Calculated properties

crystal, space group, case, method, result
Bi3SbSe2Te4, R3m, +1.5% uniaxial strain along [1-100], HSE06+D3(BJ), calculated band gap 0.60 eV
Hg4MgSTe4, Imm2, "-3% uniaxial strain along [001], other dimensions held", HISS, "calculated smallest direct gap 0.740 eV; energy relative to the unstrained cell 5.344 meV/atom; uniaxial stress, positive in tension -1.785 GPa"